Computed values

| Crystal | Space group | Method | Result |
|---|---|---|---|
| hexagonal ordered In0.5Al0.5Te | P6_3mc | r²SCAN+rVV10 | shear modulus 15 GPa; Young's modulus 37 GPa |
| Al3IrS6 | Cc | r²SCAN+rVV10 | density 4.29 g/cm³; energy above competing phases 87 meV/atom; cohesive energy 4.72 eV/atom |
| hexagonal Zn3Mg4O7 | P6_3 | r2SCAN | net magnetic moment 0.00 μB per atom |
| tetragonal Al4Sr7O12Te | P4/mmm | DD-r²SCANH with spin-orbit coupling | calculated band gap 2.26 eV |